DFT results

- hexagonal TbPtP (P6̄m2): r2SCAN meta-GGA net magnetic moment 2.04 μB/atom
- TiNi8 (I4/mmm), (100) surface, 11.1 Å film: r2SCAN meta-GGA density of states within about 0.2 eV of the Fermi level 0.890 states/eV per atom, spin polarisation near the Fermi level -67.10 %, largest spin moment on one atom 0.953 μB
- monoclinic SbPTe₃ (C2/m): r2SCAN+D3(BJ) mean distance from Sb to its 6 nearest neighbours 3.039 Å
- rhombohedral Mg₂AuZn₃ (R3̄m): r2SCAN+SOC formation energy -0.30 eV/atom
- low-temperature orthorhombic NaCN (Pmmn), (001)-oriented surface, 14.6 Å thick layer: HISS electron affinity 1.85 eV
- WMo, (100) film, about 8 Å thick: rev-vdW-DF2 density of states within about 0.2 eV of the Fermi level 1.089 states/eV per atom
- orthorhombic Sr₂Pd₂Al (Fdd2), (100)-oriented surface, 5.1 Å thick layer: r2SCAN meta-GGA surface energy 0.90 J/m2
- Ga2Si2O7 (C2/m): DFT (PBEsol) formation energy -2.38 eV/atom
- K2UF6 (P-62m), (10-10) surface, 22.7 Å film: HISS (remark: doubtful: it includes the strain energy of another functional's geometry) surface energy 0.30 J/m2
- monoclinic Hf₆ZrNbN₈ (Cm), neutral Vac_N center (site 7 of 8), simulation box of 48 atoms: HSE06 hybrid DFT (remark: doubtful: the cells may differ in a second way, such as a distortion that only some of them made, so their differences needn't come from the stated change) density of states within about 0.4 eV of the Fermi level 0.258 states/eV per atom
- O1-NiO₂, Co_Ni center, 1-in-18 replacement: r2SCAN+D3(BJ) net spin moment of the cell 1 μB, largest spin moment on one atom 0.844 μB
- orthorhombic CdZnS₂ (Pmn2₁), (100)-oriented surface, 7.9 Å thick layer: HSE06 hybrid DFT electron affinity 3.57 eV